Computed values

| Crystal | Space group | Case | Theory | Remark | Calculated band gap [eV] | experiment |
|---|---|---|---|---|---|---|
| orthorhombic NiMoO4 (nickel molybdate) | Cmcm | (110) slab, film 14.1 angstroms in thickness | optB88-vdW | doubtful: the run may have ended in a false, metastable or unconverged electronic or spin state | 0.26 | bulk NiMoO4 (C2/m): band gap = 2.2 eV |
| monoclinic Br2ClHRb4 | P2/m | - | r²SCANh | - | 4.55 | - |